crystal & symmetry & system & theory & remark & result \\
\hline
SiS (silicon(II) sulfide) & - & neutral S-on-Si antisite in a sheet, supercell size: 48 atoms & GGA-PBEsol & doubtful & workfunction 5.60 eV \\
rhombohedral diarsenic tritelluride & - & substitutional Y on the Te site (3-fold site), 1/21 substitution & r2SCAN+D3(BJ) & - & a-axis length 4.061 angstrom; mean dopant-site bond length (CN = 3) 3.023 angstrom; ΔV/V (per-atom volumes) 1.133 % \\
trigonal Cd5ZnSTe5 & P3m1 & neutral S-on-Te antisite (site 2 of 5), supercell size: 36 atoms, reference: pure elements & GAM & doubtful: it includes the strain energy of another functional's geometry & E_f -0.40 eV \\
D019 Co3Pt (0001) surface & - & 8.2 Å thick film & PBEsol+DMFT & - & largest screened d-shell local moment in the paramagnetic phase 1.409 μ_B; instantaneous d-shell moment (maximum over sites) 1.842 μ_B; ratio of the quasiparticle effective mass to the band mass 3.303 \\
InB4N4P & R3m & As substituting for P, 25% As & r²SCAN & - & near-Fermi-level density of states (DOS, window half-width ≈ 0.4 eV) 0.127 states/eV per atom \\
orthorhombic TaTiCu3Ga & Amm2 & - & vdW-DF-C09 & doubtful: it includes the strain energy of another functional's geometry & ΔH_mix relative to Ti2Cu3Ga (Cmmm) and Ta2Cu3Ga (Cmmm) 13.28 meV per atom \\
hexagonal Ta2Ni3Ge (10-10) surface & P63/mmc & 8.4 Å thick film & r²SCAN & - & computed band gap 0.00 eV \\
rhombohedral Ta5Nb2Co6 & R-3m & - & r2SCAN+rVV10 & doubtful: it includes the strain energy of another functional's geometry & formation energy -0.16 eV/atom \\
kesterite copper zinc tin selenide & - & substitutional Pd on the Sn site, 1/4 substitution & PET-OMat-S (machine-learned potential) & - & substitutional energy 1.27 eV \\
orthorhombic MgLa2Pt3Sn4 & C222 & substitutional Bi on the Sn site (site 3 of 3), 1/12 substitution & HSE & doubtful: it includes the strain energy of another functional's geometry & substitutional energy 0.17 eV \\
tetragonal HfNi2Si2 & I4/mmm & substitutional Li on the Si site, Li doping level: 10% & GGA-PBEsol & - & near-Fermi-level density of states (DOS, window half-width ≈ 0.4 eV) 0.598 states/eV per atom \\
Sc2Zn3Al & P63/mmc & - & LDA & - & computed band gap 0.00 eV \\